Simulation summary

At the HSE06-D3(BJ)//r2SCAN+rVV10 level, the reaction O-[C3H9Si]* + ZnEt2 → O-ZnEt* + [C3H9Si]Et (ZnEt2 = diethylzinc) at a full inhibitor layer of (dimethylamino)trimethylsilane (bound by SiMe3(NMe2) + H* → SiC3H9* + C2H7N; 2.5 per nm²) on a-HfO2 with a surface OH coverage of 6.7 per nm² (surface cell area 1.19 nm²) (remark: not checked against measurements; one patch of a glass that a learned potential made) shows a TS energy relative to separated reactants of 1.57 eV, a transition-state energy relative to the adsorbed state of 2.24 eV, a ΔE, separated reactants → adsorbed products of -0.86 eV and a reaction energy to the fully separated products, referenced to the separated reactants of 0.10 eV.
At the optB88-vdW//r2SCAN+rVV10 level, the reaction [C5H7O2]* + Zr(NMe2)4 → NMe2* + [C5H7O2]Zr(NMe2)3* (Zr(NMe2)4 = tetrakis(dimethylamido)zirconium) at a full inhibitor layer of acetylacetone (enol) (bound by Hacac → C5H7O2* + ½ H2; 3.4 per nm²), less one molecule per cell, on TiN (100), bare (surface cell area 1.78 nm²) (remark: not checked against measurements; the top may be a constrained point on the way into the layer) shows a TS energy relative to separated reactants of 0.89 eV.
At the r2SCAN+rVV10 level, the reaction [C4H9S]* + MoO2(acac)2 → acac* + [C4H9S]MoO2(acac) (MoO2(acac)2 = bis(acetylacetonato)dioxomolybdenum) at a full inhibitor layer of butanethiol (bound by BuSH → C4H9S* + ½ H2; 6.1 per nm²), less one molecule per cell, on clean (110) facet of W (surface cell area 1.48 nm²) (remark: not checked against measurements; from a constrained structure, not a true saddle; its electronic state is in doubt; the reference layer relaxed to a lower form) shows a TS energy relative to separated reactants of 2.45 eV and a transition-state energy relative to the adsorbed state of 3.37 eV.
At the r2SCAN+rVV10 level, the reaction Hf(NMe2)4 → Hf(NMe2)3* + NMe2* (Hf(NMe2)4 = tetrakis(dimethylamido)hafnium) at a full inhibitor layer of diethyl disulfide (bound by Et2S2 → 2 C2H5S*; 2.5 per nm²) on bare Ru(0001) (1.57 nm² cell) (remark: not checked against measurements; the inhibitors move aside, over an unknown barrier) shows a TS energy relative to separated reactants of 1.90 eV, a transition-state energy relative to the adsorbed state of 2.59 eV, a ΔE_TS, inhibited minus uninhibited surface, each at its best site of 5.10 eV and a ΔE, separated reactants → adsorbed products of 1.34 eV.